{"formula": "amorphous Ga-Zn-O with Ga:Zn = 5:1", "case": "O atom (bonded to 3 Ga; 2.91 Å from the defect) at an O vacancy (charge +2; the missing O was bonded to 3 Ga and 1 Zn; nearest metals Zn at 2.3 Å, Ga at 2.4 Å, Ga at 2.5 Å, Ga at 2.6 Å and Ga at 3.2 Å)", "xc": "r2SCAN", "remark": "not checked against measurements; a learned potential made the glass; includes a lasting rearrangement of the glass; without the cell's charged background, about 0.2 eV higher per unit of positive charge; with the core hole its sign may differ", "initial-state O 1s binding-energy shift (relative to its element's mean in the defect-free film) [eV]": 0.49, "initial-state O 1s binding-energy shift (relative to the same atom without the defect) [eV]": 0.28}
{"formula": "o-HfO2", "sg": "Pca21, No. 29", "case": "Sr–Sr defect pair (Sr(Hf)–Sr(Hf)), charge -1, spin 1/2, about C1 symmetry, nucleus: O with 1 O at 1.46 Å, 2 Hf at 2.08 to 2.56 Å and 2 Sr at 2.38 to 2.51 Å, part of the defect, 3.41 Å from the atom with the most spin", "xc": "HSE06", "remark": "the electron may be partly the host's own", "principal ¹⁷O hyperfine value (smallest in size) [MHz]": -0.25, "principal ¹⁷O hyperfine value (middle in size) [MHz]": 0.27, "principal ¹⁷O hyperfine value (largest in size) [MHz]": 0.35, "core-polarization part of the isotropic ¹⁷O hyperfine coupling [MHz]": 0.00}
{"formula": "the reaction Si2H6* → 2 SiH3* on Si-terminated IrSi(011) (axes b < a < c) precovered with 2.5 CH2CHCH2 per nm²", "case": "1.57 nm² cell", "xc": "optB88-vdW//rev-vdW-DF2", "remark": "the same calculation in rev-vdW-DF2 missed its lab check on clean surfaces' barriers; it may split as it lands; the path may rise further; only an estimate, as no saddle converged", "activation barrier from the adsorbed reactant [eV]": 0.39}
{"formula": "MoN", "sg": "Pnma", "case": "interstitial Ir", "xc": "r2SCAN", "remark": "not checked against measurements; the perfect host can distort, which makes this less sure", "solution energy (against bulk Ir) [eV]": 8.50}
{"formula": "a 2-atom Mg cluster on monolayer MoSe2", "case": "lowest form found, unreacted with the surface", "xc": "PBEsol", "remark": "the same calculation in r2SCAN+rVV10 missed its lab check; a cluster changed between flat and heaped in this method", "binding energy per atom against isolated adatoms (positive if bound) [eV]": 0.19, "energy to detach one atom as an isolated adatom [eV]": 0.37, "energy per atom relative to the bulk metal [eV]": 1.10, "binding energy per atom against free atoms (positive if bound) [eV]": 0.62}
{"formula": "the reaction MoO2Br2* → MoO2Br* + Br* on Mo(321) precovered with 16.2 B per nm²", "case": "1.11 nm² cell", "xc": "rev-vdW-DF2", "remark": "the search may have missed a lower arrangement of the layer", "Mo-Br distance in the transition state (breaking bond) [Å]": 3.42, "magnitude of the transition state's imaginary frequency (rigid slab) [cm-1]": 28, "net Bader charge on the adsorbate in the transition state [e]": -1.82, "zero-point correction to the forward barrier [eV]": -0.02}
{"formula": "clean CoO(100)", "case": "top Co atom (originally bonded to 5 O) carrying 2 Cl and 1 py (the surface has 2 H on its O atoms; py = pyridine), A = 1.42 nm² per surface cell", "xc": "r2SCAN+rVV10", "Bader charge of the Co atom [e]": 1.16, "total Bader charge of the ligands [e]": -1.29, "outward displacement of the Co atom [Å]": 2.01, "length of the Co atom's shortest bond to the surface [Å]": 1.90, "number of the Co atom's remaining bonds to the surface": 1}
{"formula": "gas-phase reaction MoO2(acac)2 + cyclo[NHSiH2NHSiH2] → MoO2(cyclo[NSiH2NHSiH2])(acac) + Hacac", "case": "second reactant: a molecular model of a silazane ring of two Si; surface modeled: silicon nitride; Hacac: acetylacetone (enol), acac: acetylacetonate", "xc": "ωB97X-D3(BJ)", "remark": "a structure keeps a stray imaginary mode", "H-N distance (reacting bond in the second reactant) [Å]": 1.00, "H-N Mayer bond order (reacting bond in the second reactant)": 0.96}
{"formula": "clean AlAs(110)", "case": "neutral B atom on Al's site, 1.36 nm² cell", "xc": "r2SCAN+rVV10", "remark": "this method missed its lab check", "segregation energy from the sixth atomic layer to the top atomic layer (negative if favourable) [eV]": -0.34, "segregation energy from the sixth atomic layer to the second atomic layer (negative if favourable) [eV]": -0.05, "segregation energy from the sixth atomic layer to the third atomic layer (negative if favourable) [eV]": -0.04, "segregation energy from the sixth atomic layer to the fourth atomic layer (negative if favourable) [eV]": -0.03}
{"formula": "Si–N bond cleavage by F⁻ in the silicon nitride cluster model Si(OH)3-NHSiH3 in aqueous solution", "case": "associative pathway, 4 additional explicit waters, etchant concentration 1 mol/L", "xc": "LC-ωPBE-D3(BJ)/SMD//B3LYP-D4", "remark": "this method missed its lab check; ωB97M-V's Si-N barriers are far below those from measured etch rates", "Gibbs energy barrier at 25 °C (largest rise from the reactants or any minimum reached first) [kJ/mol]": 61.6, "log10 of the Eyring rate per bond in s⁻¹ (25 °C, 1 mol/L of etchant)": 2.0}
{"formula": "molybdenite (MoS2)", "sg": "P63/mmc, No. 194", "case": "Ti–N defect pair (Ti(Mo)–N(S)), 2H polytype, at the measured lattice, charge -1, Cs symmetry, local vibrational mode: the highest of 5", "xc": "r2SCAN", "share of the mode's kinetic energy (on the defect's N)": 0.89, "share of the mode's kinetic energy (on a Mo 1.98 Å from the defect's N)": 0.04, "share of the mode's kinetic energy (on a Mo 1.99 Å from the defect's N)": 0.04, "share of the mode's kinetic energy (on a nearby S)": 0.02, "angle of the motion from the c axis (for the defect's N) [degrees]": 37}
{"formula": "amorphous In-Ga-O with In:Ga = 1:5", "case": "Ga atom (with a share of the trapped electrons; neighbours O at 1.89, 1.89 and 1.92 Å; nearest metal Ga at 2.45 Å; 2.78 Å from the defect) at interstitial H (charge -1; as a hydroxyl; nearest metals Ga at 2.3 Å, Ga at 2.8 Å, Ga at 2.8 Å, Ga at 2.8 Å and Ga at 3.2 Å)", "xc": "r2SCAN ΔSCF", "remark": "not checked against measurements; a learned potential made the glass; the structure isn't a minimum in HSE06; metals trap two of the electrons, and in HSE06 such forms are almost never as stable as charge +1; without the cell's charged background, about 0.2 eV higher per unit of positive charge", "core-level Ga 2p binding-energy shift (relative to its element's mean in the defect-free film) [eV]": -0.92}
{"formula": "amorphous Al2O3 between Mo(110) electrodes with 6.2 more O per nm²", "case": "O atom (bonded to 1 Al at 1.76 Å and 2 Mo at 2.06 to 2.10 Å; 3.6 Å from the defect's centre; 1.9 Å into the amorphous Al2O3 from the electrode's outer plane) at interstitial C (in the electrode's outer plane) in a stack", "xc": "r2SCAN ΔSCF", "remark": "atoms' shifts narrowly missed their lab check; one small model of the interface; the stack has a lower, rebuilt form; includes a wider rearrangement of the stack; the shift's zero is unsure by a few tenths of an eV", "core-level O 1s binding-energy shift (relative to the mean line 3 to 5.5 Å from the metal in the amorphous Al2O3 without the defect) [eV]": -1.73}
{"formula": "bare β-Ga2O3 (010) surface", "case": "F atom (bonded to Ga of the surface) of reacted WF6 (split into F5W (on Ga and O) and F (on Ga)), at a coverage of 0.73/nm²", "xc": "PBEsol ΔSCF on r2SCAN+rVV10 geometries", "remark": "its lab check passed, but had no case like this; the surface is metastable, as it has a lower form; other products may be lower", "core-level F 1s binding energy (from the vacuum level of the adsorbate-free surface, calibrated to one measured line) [eV]": 689.20}
{"formula": "reaction Rh(C2H4)2(acac)* → Rh(CH3C(O)CHC(CH2)O)(C2H4)2* + H* on Rh(111) precovered with 5.7 NH per nm²", "case": "1.57 nm² cell, acac: acetylacetonate", "xc": "harmonic transition-state theory on optB88-vdW//rev-vdW-DF2", "remark": "the same calculation in rev-vdW-DF2 missed its lab check on clean surfaces' barriers; the barrier may be far too high, as the path may not begin at the reactant's lowest pose; any barrier to entering the layer is left out; may be too fast, as any rise to the separated fragments isn't counted", "log10 of the reaction probability per collision from the gas (300 °C, if the layer doesn't block it)": -6.9}
{"formula": "gas-phase dissociative ionization e⁻ + TeMe(OSiMe3) → Te(OSiMe3) + CH3⁺ + 2 e⁻", "xc": "CCSD(T)//ωB97X-D3(BJ)", "remark": "not checked against measurements", "thermochemical threshold energy at 0 K [eV]": 12.04}